Computed values

Calculations on the gas-phase reaction Cu(nacnac)(CNMe) → Cu(nacnac) + CNMe (CNMe: methyl isocyanide, nacnac: N,N'-dimethyl-2,4-pentanediiminato) with a collision-limit estimate on ωB97M(2)//PBE0-D3(BJ) (remark: not checked against measurements) yield a common logarithm of an upper bound on the high-pressure-limit rate constant in s⁻¹ at 200 °C of -0.6, a common logarithm of an upper bound on the high-pressure-limit rate constant in s⁻¹ at 300 °C of 2.5 and a common logarithm of an upper bound on the high-pressure-limit rate constant in s⁻¹ at 400 °C of 4.7.

With HSE06, we obtain for an N atom (bonded to 3 Si at 1.71 to 1.83 Å; 3.4 Å from the defect's centre; 0.4 Å into the amorphous SiO2 from the interface) at a Si dangling bond (backed by three Si) (charge -1; 1.0 Å into the Si from the interface) in a stack of nitrided SiO₂ film on the Si(001) substrate (remark: one small model of the interface) an IAO atomic charge of nitrogen in the electronic ground state of -1.10 e.

With r2SCAN+rVV10, we obtain for NO/β-Ga₂O₃(010) (clean surface) (adsorbed without dissociation, 0.73/nm²) (remark: not checked against measurements; the surface is metastable, as it has a lower form; a bond of the surface opens) an adsorption energy E_ads (negative = exothermic) of -0.92 eV.

With ωB97M-V//PBE0-D3(BJ), we obtain for the gas-phase reaction Si3H8 → Si(SiH3)2 + H2 (remark: this method missed its lab check; the saddle lies below the separated products) a one-step activation enthalpy at 298 K of 195.2 kJ/mol, a Gibbs free energy of activation at 298 K and 1 bar (one step) of 194 kJ/mol, a Gibbs free energy of activation at 500 K and 1 bar (one step) of 193 kJ/mol and a Gibbs free energy of activation at 700 K and 1 bar (one step) of 193 kJ/mol.

With LAK on r2SCAN geometries, we obtain for a Zn atom (bonded to 5 O at 2.01 to 2.18 Å) in amorphous In-Ga-Zn oxide (In:Ga:Zn = 4:1:1) (defect-free, quenched sample 2) (remark: such values missed their lab check; a learned potential made the glass) a ⁶⁷Zn quadrupolar coupling constant C_Q of 27.3 MHz.

Calculations on a lone F ad-atom on Ag(111) with PBEsol (remark: the same calculation in r2SCAN+rVV10 missed its lab check on barriers) yield an adatom migration barrier for hopping in the most favorable direction of 0.115 eV.

Calculations on cobalt adatom on free-standing monolayer hexagonal BN with r2SCAN+rVV10 with spin–orbit coupling (remark: such values missed their lab check) yield a charge-state transition level (+/0) referenced to the VBM of 1.15 eV, a CTL (+1/0) w.r.t. vacuum of -4.89 eV, a charge-state transition level (0/-) referenced to the VBM of 4.43 eV and a CTL (0/-1) w.r.t. vacuum of -1.61 eV.

Calculations on an O atom (bonded to 1 In, 1 Ga and 2 Zn; 2.84 Å from the defect) at an O vacancy (charge +2; the missing O was bonded to 1 In, 1 Ga and 2 Zn; nearest metals Ga at 2.0 Å, Zn at 2.1 Å, Zn at 2.2 Å, In at 2.4 Å and Ga at 3.5 Å) in InGaZnO₄ (amorphous) with r²SCAN (remark: not checked against measurements; a learned potential made the glass; without the cell's charged background, about 0.2 eV higher per unit of positive charge; with the core hole its sign may differ) yield an initial-state O 1s binding energy relative to the average for oxygen in the defect-free film of 0.53 eV and an O 1s binding energy shift in the initial-state approximation, relative to the same atom without the defect of 0.51 eV.

With rev-vdW-DF2 on r2SCAN+rVV10 geometries, we obtain for single indium atom on free-standing graphene with a triple vacancy (remark: the same calculation in r2SCAN+rVV10 missed its lab check) a binding strength at the deepest site, measured from the isolated atom (positive if bound) of 2.31 eV, an ETS − E_free atom for penetration through the sheet of -2.28 eV, an energy of the lowest-energy site referenced to the adatom on the pristine sheet of -1.36 eV and an energy of the penetration transition state referenced to the adatom on the pristine sheet of -1.34 eV.

With rev-vdW-DF2, we obtain for CH₂CHCH₂(ads) on Cu(111) a Bader charge on the adsorbate (net) of -0.21 e, a Δφ on adsorption at 0.9 nm² per adsorbate of -0.57 eV and a largest harmonic frequency of the adsorbed species of 3100 cm^-1.

With r2SCAN+rVV10, we obtain for one Mo adatom on free-standing monolayer 1H-MoS₂ with two S vacancies, one per face at the closest possible separation, under 4% biaxial tensile strain (at the top of the penetration barrier) a vertical distance from the sheet midplane of 0.37 Å, a net Bader charge of Mo of 0.23 e, a Hirshfeld moment on Mo of 0.00 μB, a total spin magnetic moment of 0 μB, a shortest Mo-Mo distance of 2.24 Å and a r_min(Mo–S) of 2.76 Å.

With a collision-limit estimate on ωB97M(2)//PBE0-D3(BJ), we obtain for the gas-phase reaction SiH2(NH3) → SiH2 + NH3 (remark: not checked against measurements) a common logarithm of an upper bound on the high-pressure-limit rate constant in s⁻¹ at 200 °C of 4.9, a common logarithm of an upper bound on the high-pressure-limit rate constant in s⁻¹ at 300 °C of 7.0 and a common logarithm of an upper bound on the high-pressure-limit rate constant in s⁻¹ at 400 °C of 8.4.

With HSE06 ΔSCF on r2SCAN geometries, we obtain for the O–Si complex (O_N–Si_N) in beta-silicon nitride [P6₃/m] (charge -2, on the N site with 3 Si at 1.73 to 1.74 Å, atom: N with 3 Si at 1.68 to 1.90 Å, 2.4 Å from the defect) (remark: such values missed their lab check) a N 1s core-level shift relative to the same site in the perfect crystal of -1.76 eV and a N 1s BE shift referenced to the mean over N sites in the pristine host of -1.66 eV.

With HSE06, we obtain for Ir at the Ga position in alpha-gallium(III) nitride (spin state with total moment 2 μB for defect charge 0 and 3 μB for defect charge -1) a charge-state transition level (0/-) referenced to the VBM of 2.57 eV and a charge-state transition level (0/-) under the CBM of 0.64 eV.

With ωB97M-V/C-PCM//B3LYP-D4, we obtain for the splitting of the Ge-Ge bond by aqueous F⁻ in the Ge(GeH₃)₂F-GeH₃ cluster representing germanium (extra explicit waters: 3, etchant: 1 M, mechanism: associative) (remark: this method missed its lab check) a Gibbs free energy of the reactant complex relative to the separated reactants at 25 °C of 43.7 kJ/mol, a G_rel of the 1st intermediate (adduct, T = 25 °C, referenced to separated reactants) of 12.1 kJ/mol, a free energy of intermediate 2, with the bond cleaved and a new group on the centre, relative to the isolated reactants at 25 °C of 103.4 kJ/mol, a G(TS3, H transfer) − G(isolated reactants) at 25 °C of 115.2 kJ/mol and a ΔGPC relative to isolated reactants (T = 25 °C) of 12.5 kJ/mol.

With B2GP-PLYP-D3(BJ)//ωB97X-D3(BJ), we obtain for the electron-attachment-induced cleavage of vapor-phase RhOI into neutral RhO and the atomic iodine anion (remark: not checked against measurements) an Eth (thermochemical, 0 K) of -0.50 eV.

Calculations on β-phase Ga₂O₃ (C2/m) at a doping level of 1.6×10²¹ cm⁻³ (I substituting for 2.78% of the O atoms) (periodic array of neutral dopants, site beside 3 Ga (1 of them tetrahedral), at the undoped r2SCAN lattice, no spin-orbit coupling) with TASK on r2SCAN geometries (remark: not checked against measurements; forms that distort the whole host were lower; the valence band edge is ill-defined) yield a computed mean energy of the second-lowest impurity band in the gap (above the valence band edge) of 0.81 eV, a computed bottom of the second-lowest impurity band in the gap (above the valence band edge) of 0.70 eV, a computed top of the second-lowest impurity band in the gap (above the valence band edge) of 0.92 eV, a filling of the second-lowest impurity band in the gap of 100 %, a share on I of the second-lowest impurity band in the gap of 42 % and a share on I's neighbors of the second-lowest impurity band in the gap of 1 %.

Calculations on the [Ru(NH₃)₂(H₂O)₄]2+ cation in aqueous media (singlet octahedral complex) with B3LYP-D4/C-PCM with no outer waters yield a distance from the most positive H to its bonded O atom of 0.971 Å, a ZPVE of 469.4 kJ/mol and a Ru coordination number of 6.

With harmonic transition-state theory on optB88-vdW//rev-vdW-DF2, we obtain for the reaction H2O* + O* → 2 OH* on Si-terminated tetragonal WSi2(112) (remark: the same calculation in rev-vdW-DF2 missed its lab check on barriers; the surface itself rearranges) a base-10 logarithm of the per-site reverse rate constant in s⁻¹ at 300 °C and unit coverages of 0.8.

Calculations on an O atom (bonded to 1 In, 1 Ga and 2 Zn; 3.13 Å from the defect) at interstitial H (charge +1; as a hydroxyl; nearest metals Zn at 2.3 Å, Ga at 2.4 Å, Ga at 2.7 Å, Zn at 2.9 Å and Zn at 3.1 Å) in amorphous 1:1:2 indium-gallium-zinc oxide with r²SCAN (remark: such values missed their lab check; a learned potential made the glass; includes a lasting rearrangement of the glass) yield a NQCC C_Q for ¹⁷O of -2.21 MHz and a ηQ of 0.33.

Calculations on the reaction O-H* + BCl3 → O-BCl2* + HCl (first ligand exchange) on OH-terminated α-Al₂O₃(0001) with a bridging-OH coverage of 15.3 per nm² (surface supercell of 1.37 nm²) with r2SCAN+rVV10 (remark: not checked against measurements; other bonds change too) yield an energy of the separated products relative to the separated reactants of -0.72 eV, an E(adsorbed products) − E(separated reactants), before desorption of -1.41 eV and a product desorption energy of 0.69 eV.

With rev-vdW-DF2, we obtain for one Na atom on free-standing monolayer 1H-TaS2 with O in place of one S of the upper face (where it lands from above) (remark: the same calculation in r2SCAN+rVV10 missed its lab check) a vertical displacement from the sheet midplane, upward positive of 3.12 Å.

With harmonic transition-state theory on r2SCAN+rVV10//rev-vdW-DF2, we obtain for Mo(PF₃)₄(ads) → Mo(PF₃)₃(ads) + PF₃(ads) on Si-terminated t-MoSi₂(112) (remark: the same calculation in rev-vdW-DF2 missed its lab check on barriers) a base-10 logarithm of the per-site reverse rate constant in s⁻¹ at 300 °C and unit coverages of 4.0.

With HSE06, we obtain for Ir at the W position in 2H-tungsten diselenide a ZPL (e⁻ capture at q = +1) of 0.88 eV, a lattice relaxation energy for electron capture by the +1 charge state of 0.09 eV, a ⟨ħω⟩ (e⁻ capture, initial q = +1) of 19 meV, a lower bound on the electron–phonon coupling strength (Huang–Rhys S) for electron capture at defect charge +1 of 4.8, a classical energy barrier to non-radiative electron capture by the defect in charge state +1 of 1.71 eV and a free-to-bound emission peak (radiative electron capture, initial q = +1) of 0.79 eV.